Calculations on Ag₆AuPd (space group #187) with DFT-LDA yield an average DOS within approximately ±0.4 eV of the Fermi level of 0.289 states/eV per atom. With vdW-DF3-opt2, we obtain for a (001)-oriented Sr₂SiF₈ surface (space group #12) (d_slab = 13.1 Å) an IP of 6.54 eV.